- greenockite (CdS), point defect Zr_{Cd}: DFT-HSE06 d_min(Zr–S), q = +2 2.42 Å, Δr(Zr) from the lattice site, q = +2 0.04 Å, d_min(Zr–S), q = +1 2.48 Å, Δr(Zr) from the lattice site, q = +1 0.07 Å
- a-Si3N4 with 4.3 NH2/nm² and 4.3 NH/nm², MoO2Cl2 adsorbed on a full inhibitor layer of benzoic acid (bound by PhCOOH + NH2* → C7H5O2* + NH3; 4.3 per nm²), less one molecule per cell,, 1.16 nm² cell: transition-state theory on rev-vdW-DF2//r²SCAN+rVV10 (remark: not checked against measurements; one patch of a glass that a learned potential made; the slab has a lower form; with estimated vibrations) log10 k_des (k_des in s⁻¹) for desorption of the intact molecule at 250 °C 12.8
- a-Ta2O5 with an OH site density of 4.7 sites/nm², reaction C5H13O2Si* + H* → C3H8 + C2H6O2Si* at a full inhibitor layer of trimethoxy(propyl)silane (bound by Si(nPr)(OMe)3 + H* → SiC5H13O2* + CH4O; 1.6 per nm²), 1.27 nm² cell: transition-state theory on rev-vdW-DF2//r²SCAN+rVV10 (remark: r2SCAN+rVV10 missed its lab check on layers' densities and losses; one patch of a glass that a learned potential made; the loss may only thin the layer; the slab has a lower form; with estimated vibrations) log10(r_net / s⁻¹) per site at 150 °C, competing reactions neglected -6.6, log10(r_net / s⁻¹) per site at 250 °C, competing reactions neglected -2.8, log10(r_net / s⁻¹) per site at 350 °C, competing reactions neglected -0.3, log10(r_net / s⁻¹) per site at 450 °C, competing reactions neglected 1.6
- Sn(NMe2)4 adsorbed on α-cristobalite SiO2(101) with 2.4 OSiMe3 and 2.4 OH per nm², coverage 0.61 per nm², reacted: split into SnC4H12N2 (unbound), C2H6N (on Si) and C3H9N (with CH3 from the surface, unbound), 2 Sn-N bonds opened: HSE06-D3//r²SCAN+rVV10 (remark: not checked against measurements; one of several forms of this termination; other products may be lower) ΔE_ads, reactive, from the gas phase (exothermic < 0) -1.47 eV